r2SCAN+rVV10 gives W2KrS4 (P-6m2) a density of 5.67 g/cm³, an energy above competing phases of 32 meV/atom and a cohesive energy of 4.93 eV/atom. r2SCAN gives the strontium lanthanum bromide SrLaBr5 (Cc) a density of 4.63 g/cm³, an energy above competing phases of 24 meV/atom and a cohesive energy of 4.10 eV/atom.